Computed values

## arsenic triselenide [C2/m, #12]
TPSS results
calculated largest gap near E_F: 0.668 eV
calculated energy separation between the highest filled and lowest empty states: 0.668 eV
lab value: As2Se3 (phase not stated): optical gap = 1.78 eV (single crystal, 298 K, photon energy where absorption coefficient is 100 cm-1)